Calculated properties

According to HSE06 ΔSCF on r2SCAN geometries, a Ga atom (neighbours O at 1.82, 1.88 and 1.91 Å; H at 1.55 Å; nearest metal Zn at 2.96 Å; 1.55 Å from the defect) at an O vacancy holding one H (charge -1; as H on metal; the missing O was bonded to 2 In and 1 Ga; nearest metals Ga at 1.7 Å, In at 2.6 Å, Ga at 3.2 Å, Zn at 3.3 Å and In at 3.5 Å) in low-density a-InGaZnO₄ (ρ = 4.75 g/cm³) (remark: not checked against measurements; a learned potential made the glass; it may ionize in a larger cell; metals trap two of the electrons, and in HSE06 such forms are almost never as stable as charge +1; without the cell's charged background, about 0.2 eV higher per unit of positive charge) has a core-electron binding energy shift ΔCEBE of Ga 2p from the Ga mean in the defect-free film of -0.08 eV.